## L12 Pt3Zn
rev-vdW-DF2 results
remark: not checked against measurements
formation enthalpy: -0.3 eV atom⁻¹

## wurtzite AlN co-doped with Zn (4.17% of cation sites) and V (2.08% of cation sites), fully relaxed, single Al45Zn2VN48 SQS, single domain
DFT (r2SCAN) results
remark: not checked against measurements
C11: 392 GPa
C12: 137 GPa
C13: 107 GPa
C33: 368 GPa
C44: 117 GPa

## α-cristobalite SiO2(101) with 4.9 single silanols per nm², band of the bend of CH bonded to two C and Ru (mixed with the C-C stretch of CH bonded to two C and Ru; the 3rd highest in wavenumber of 5 such; 2 modes per cell) at the reacting site after the step O-H* + RuCp2 → O-Ru(C5H5)* + CpH, 1.6 nm² cell
rev-vdW-DF2 results
remark: such values missed their lab check in r2SCAN+rVV10; the product may have lower forms
harmonic freq. (intensity-weighted avg.): 1027 cm-1

## Ru grown pseudomorphically on Au(110)
rev-vdW-DF2 results
remark: the same calculation in r2SCAN+rVV10 missed its lab check on wetting; two layers have merged into one denser, buckled layer
differential formation energy per atom of monolayer 3 (reference: unstrained bulk metal): 0.19 eV

## silicon (100) surface in the 2×1 reconstruction with one hydrogen atom at each end of every dimer, etch step (*Si)2(*SiH)SiCl + HF(g) → (*Si)2SiClF + *SiH2 (HF breaking the Si-Si dimer bond), computational cell spanning 1.18 nm² in the surface plane
transition-state theory on r2SCAN+rVV10 results
remark: this method missed its lab check on barriers
log10 of the elementary-step rate per free surface site in s⁻¹ from the gas at p = 1 Torr and T = 25 °C: -17.8
log10 of the elementary-step rate per free surface site in s⁻¹ from the gas at p = 1 Torr and T = 250 °C: -8.8
log10 of the elementary-step rate per free surface site in s⁻¹ from the gas at p = 1 Torr and T = 600 °C: -3.9
log10 of the elementary-step rate constant in s⁻¹ from the adsorbed state at T = 25 °C: -13.8
log10 of the elementary-step rate constant in s⁻¹ from the adsorbed state at T = 250 °C: -2.5
log10 of the elementary-step rate constant in s⁻¹ from the adsorbed state at T = 600 °C: 3.5

## amorphous phase of In-Ga-Zn-O with 3:1:2 cation stoichiometry, 11 non-hydroxyl O atoms (those within 4 Å of the defect) at interstitial H (charge +1; as a hydroxyl; nearest metals Zn at 2.3 Å, Zn at 2.5 Å, Zn at 2.5 Å, In at 2.6 Å and In at 2.7 Å)
DFT (r2SCAN) results
remark: not checked against measurements; a learned potential made the glass; without the cell's charged background, about 0.2 eV higher per unit of positive charge
mean initial-state ΔEB(O 1s) relative to the same atoms with no defect: -0.03 eV

## HF + Si(NH2)3(NHSiH3) → SiH3(NH2) + SiF(NH2)3 (in water), 1 M undissociated species in pure water, implicit solvent only
PBE0-D3(BJ)/SMD//B3LYP-D4 results
remark: checked against only a few measurements; the continuum hydrates HF too weakly
free energy of reaction ΔGr (T = 25 °C): -81.1 kJ mol⁻¹

## bixbyite In2O3 (space group Ia-3), Cr on In's site, on the In site with 6 O neighbours at a mean 2.19 Å, net spin 1 μB at charge +2 and 2 μB at charge +1
HISS results
remark: the host also self-traps holes; such values missed their lab check
E_abs for hole photoemission to the valence band from q = +2 (vertical): 2.10 eV

## AlI3 adsorbed on Al/Rh-terminated RhAl(110)
RPBE//rev-vdW-DF2 results
remark: the same calculation in rev-vdW-DF2 missed its lab check; some starts fell apart, so it may be short-lived
adsorption energy E_ads (negative = bound): -1.58 eV
formation energy, ΔE_form, using solid Al, HI gas and H2 gas as references: -4.26 eV

## CuAl2 (space group #140), free-standing (110) nanofilm (thickness 1.84 nm), atomic layers: 17, termination: Al on both faces, as-cut spacing to next Al layer: 1.35 Å, temperature: 300 K, transport direction: [1-1-1]
RPBE on rescaled r2SCAN geometries results
remark: not checked against measurements
ballistic conductance per unit width G/W: 19.5 G₀/nm
Sharvin conductance per unit cross section GSh/A: 0.805 ×10¹⁵ S/m²
ratio of ballistic conductance per cross-sectional area to that of the bulk: 0.829
conductivity relative to bulk at the same constant relaxation time: 0.635

## monoclinic HfO2, defect pair of a substitutional Sn impurity at the Hf site and a N interstitial, charge +1, C1 symmetry, atom: the defect's N, with 2 O and 2 Hf as neighbours
DFT (r2SCAN) results
largest eigenvalue of the on-site force-constant matrix (all other atoms held fixed): 26.8 eV/Å²
on-site force constant along the intermediate principal axis (all other atoms fixed): 17.6 eV/Å²
on-site IFC (softest axis, other atoms fixed): 13.4 eV/Å²

## amorphous InGaZnO4 of low density (4.75 g/cm³), Ga atom (bonded to 4 O; 3.70 Å from the defect) at an O vacancy (charge +2; the missing O was bonded to 1 In and 2 Zn; nearest metals In at 2.3 Å, Zn at 2.5 Å, Zn at 2.8 Å, Ga at 3.2 Å and Ga at 3.4 Å)
DFT (r2SCAN) results
remark: not checked against measurements; a learned potential made the glass; without the cell's charged background, about 0.2 eV higher per unit of positive charge; with the core hole its sign may differ
ΔEB(Ga 1s, initial state) with respect to the pristine-film Ga average: 0.09 eV
defect-induced initial-state shift in the Ga 1s binding energy of the same atom: 0.21 eV

## O vacancy with added NH near the interface of amorphous Al2O3 on amorphous InGaZnO4, d_int = 0.7 Å (in a-InGaZnO4, from interface #2)
DFT (r2SCAN) results
remark: one site in one model; a metastable level in HSE06; the glass itself may hold the carrier; the same calculation in HSE06 missed its lab check
ε(+1/0) − E_VBM, a-InGaZnO4: 0.00 eV

## bilayer of WSSe (Se-W-S from the bottom) on MoSSe (Se-Mo-S from the bottom) in AbA CaC stacking, stacking sequence read from the bottom up, capital letters denote anions, lattice-matched by strain
r2SCAN+rVV10 results
remark: not checked against measurements
computed Eg: 0.8 eV

## isolated neutral C–Br atom pair, lowest electronic state found, relative to the separated-atom limit
scalar-relativistic MP2 results
remark: not checked against measurements
interaction energy at a separation of 0.4 Å: 875.5 eV
interaction energy at a separation of 0.45 Å: 629.3 eV
interaction energy at a separation of 0.5 Å: 463.4 eV
interaction energy at a separation of 0.6 Å: 268.1 eV
interaction energy at a separation of 0.7 Å: 165.4 eV
interaction energy at a separation of 0.8 Å: 103.4 eV

## amorphous phase of In-Ga-Zn-O with 3:1:1 cation stoichiometry, In atom (neighbours O at 2.12, 2.15, 2.15, 2.17 and 2.34 Å; nearest metal In at 3.13 Å; 2.12 Å from the defect) with the most spin in its sphere at an O vacancy (charge +1; the missing O was bonded to 3 In and 1 Zn; nearest metals In at 2.1 Å, In at 2.3 Å, Zn at 2.6 Å, In at 2.7 Å and Zn at 2.9 Å)
DFT (r2SCAN) results
remark: a learned potential made the glass; it may ionize in a larger cell; this form is never the stable one in HSE06
local s spin magnetization inside the PAW sphere: 0.045 electrons
p contribution to the atom's net spin in its projector augmented-wave (PAW) sphere: 0.024 electrons
nd↑ − nd↓ in the atom's PAW sphere: 0.006 electrons

## 4H-SiC (space group #186), defect pair of a substitutional Cl impurity at the C site and a vacant C site, both defect sites at hexagonal (h) C positions, net magnetization 1 μB in charge state +2 and 0 μB in charge state +1, with charge state +2 in a metastable structure
DD-r2SCAN + one-dimensional multiphonon theory with HSE06 coupling results
remark: other routes probably dominate; such values missed their lab check badly, and real capture can be far faster
electron trapping cross-section at 300 K, direct multiphonon mechanism, trap charge +2 before capture: 9.5e-22 cm²

## isolated neutral P–Hg atom pair, lowest electronic state obtained, classical binary collision, repulsive part of the potential only, energy in the centre-of-mass frame
scalar-relativistic LDA results
remark: not checked against measurements
elastic momentum-transfer cross section Qm at 100 eV: 4.12 Å²
elastic momentum-transfer cross section Qm at 300 eV: 2.59 Å²
elastic momentum-transfer cross section Qm at 1000 eV: 1.39 Å²
elastic momentum-transfer cross section Qm at 3000 eV: 0.704 Å²

## hcp Ru (space group #194), Mn–vacancy pair moving on the Ru sublattice, path: the lowest for long-range travel
DFT (r2SCAN) results
remark: a rival form or path lies close; the same calculation in PBEsol missed its lab check
lowest principal value of the elastic dipole difference, saddle point minus orientation-averaged ground state (positive = expansive): -1.1 eV
middle principal value of the elastic dipole difference between the transition state and the orientational average of the ground state, positive for expansion: 0.1 eV
largest eigenvalue of ΔPij = Pij(saddle) − ⟨Pij(ground state)⟩ averaged over orientations (positive for lattice expansion): 11.0 eV

## the gas-phase dissociative ionization e⁻ + Nb(NtBu)Cl → Nb(NtBu) + Cl⁺ + 2 e⁻
r2SCAN-D4//ωB97X-D3(BJ) results
remark: not checked against measurements
thermodynamic energy threshold E_thr at 0 K: 17.76 eV

## [Sb(HPO4)(OH)2(H2O)]⁻ dissolved in water, seesaw, singlet, ligand bound by 1 phosphoryl O, protonated at phosphoryl O; ligand, in any protonation state: phosphate
ωB97M-V/SMD//B3LYP-D4 with no outer waters results
intrinsic atomic orbital partial charge on antimony: 1.62 e
HPO4 ligand group charge from intrinsic atomic orbital analysis: -1.63 e
net charge of the inner-sphere water molecule in the intrinsic atomic orbital basis: 0.09 e
mean IAO charge of the hydroxo ligands: -0.54 e
IAO partial charge of the most positively charged hydrogen atom: 0.424 e

## clean (111) surface of copper, Ge atom (bonded to 3 Cu of the surface) of reacted GeI4 (split into GeI (on Cu) and 3 × I (on Cu)), surface coverage 1.14 nm⁻²
PBEsol ΔSCF on r2SCAN+rVV10 geometries results
remark: not checked against measurements; a 3p hole stands in for the 3d one; other products may be lower
Ge 3d5/2 binding energy shift relative to Ge bonded to 4 I in gas-phase GeI4, with the work function of the adsorbate-free surface added: -4.06 eV

## gas-phase dissociative ionization e⁻ + ZnCl(hfac) → ZnCl⁺ + hfac + 2 e⁻, hfac: hexafluoroacetylacetonato
B2GP-PLYP-D3(BJ)//ωB97X-D3(BJ) results
remark: not checked against measurements
thermodynamic energy threshold E_thr at 0 K: 13.36 eV

## zinc-blende GaAs, defect pair of a substitutional N impurity at the As site and a vacant Ga site, charge -2, spin 1/2, about C1 symmetry, nucleus: Ga with 4 As at 2.46 to 2.50 Å, 2.47 Å from the atom with the most spin
PBEsol on HSE06 geometries results
N↑ − N↓ in the atom's Voronoi cell: 0.030 electrons

## S substituted on the Co site in the B20 CoSi(001)/O-terminated low-quartz SiO2(0001) coincidence interface, 1.54 nm² of interface per solute atom, surface cell ratio 8:7, relative rotation 0°, residual SiO2 strain 2.9% / 1.8%
DFT (r2SCAN) results
remark: this method missed its lab check; an idealized interface, with no sites tried inside the SiO2; the partner has distorted; the host has moments that may be an artifact; the interface was relaxed in a higher electronic state; a lower, rearranged form isn't counted; the conductor would break within itself first; the fracture surfaces are metastable; the bare oxygen-rich face may have a lower form
Rice-Wang embrittlement energy per solute atom, signed negative for embrittlers and positive for cohesion enhancers, solute ending up on the CoSi fracture surface: -1.42 eV
W_sep(segregated) − W_sep(clean) per unit area, solute on the CoSi fracture surface: -0.15 J/m2

## Pd (space group #225), 1/2[1-10](111) slip
RPBE on r2SCAN geometries results
remark: not checked against measurements
γ_usf with in-plane atomic positions held fixed and relaxation along the plane normal: 431 mJ/m²

## clean (111) surface of iridium, surface Ir atom (bonded to 9 Ir, and to Cl and Si of the adsorbate; 0.1 Å above the adsorbate-free surface's top heavy atom) beside reacted SiHCl3 (split into Cl2Si (on Ir), H (on Ir) and Cl (on Ir)), surface coverage 0.98 nm⁻²
RPBE ΔSCF on r2SCAN+rVV10 geometries results
remark: its lab check passed, but had no case like this; other products may be lower
Ir 4f7/2 binding energy (referenced to the Fermi level, calibrated to one measured line): 60.46 eV
Ir 4f7/2 CLS relative to the substrate component: -0.35 eV

## InP (space group #216), ordered alloy with S substituting for 1 of 8 P atoms, neutral In8P7S supercell, space group F-43m, (111)[11-2] shear, all other stress components relaxed
HSE06 on r2SCAN geometries results
remark: not checked against measurements; a rough estimate, from a coarse k-mesh; another distortion may set in much earlier; earlier instabilities weren't tested
ideal shear strength τ_max (estimated at the strain where the r2SCAN stress peaks): 3.37 GPa

## orthorhombic RhSi
RPBE results
change in equilibrium volume relative to rev-vdW-DF2: 2.2 %

## bare MgO(100), etch step *MgF + HF(g) → *MgF-F + H (on 1 O) (HF splitting its H-F bond; once the site has reacted with 1 HF), 1.41 nm² cell
HSE06-D3(BJ)//r2SCAN+rVV10 results
remark: not checked against measurements; a lower path may exist; the saddle may be that of another motion
E_act (adsorbed reactants → TS): 0.53 eV
E(TS) − E(separated reactants): -0.62 eV

## Pb2ZrTiO6 (space group #160), N interstitial
DFT (r2SCAN) results
remark: the guest may have taken a host atom's site
Q_Bader(N), q = -3: -1.51 e

## amorphous phase of In-Ga-Zn-O with 1:1:2 cation stoichiometry, O atom (bonded to 3 In and 1 Zn; 2.93 Å from the defect) at interstitial H (charge -1; as H on metal; nearest metals Zn at 1.7 Å, Zn at 1.9 Å, In at 2.2 Å, Zn at 2.7 Å and Ga at 3.5 Å)
LAK on r2SCAN geometries results
remark: such values missed their lab check; a learned potential made the glass; usually not the lowest form at this charge
¹⁷O quadrupole coupling C_Q (eQV_zz/h): 3.29 MHz